DFT results

* Ba$_3$ScCo$_2$O$_9$ (P$\bar{3}$m1): BEEF-vdW (remark: doubtful: it includes the strain energy of another functional's geometry) energy of formation -2.13 eV/atom
* Be$_2$Hg$_3$SSe$_4$ (R3m): MACE-MPA-0 (machine-learned potential) shear modulus (Hill average) 12.09 GPa, Young's modulus (Hill average) 33.63 GPa, elastic constant C11 57.02 GPa, elastic constant C12 42.84 GPa, elastic constant C13 39.60 GPa, elastic constant C33 124.0 GPa